{"formula": "trigonal Ni2Be3Ge", "sg": "P-3m1", "xc": "r²SCAN", "theoretical energy band gap [eV]": 0.00}
{"formula": "orthorhombic PbZrO3", "sg": "Pbam", "xc": "PBE0", "theoretical energy band gap [eV]": 4.59}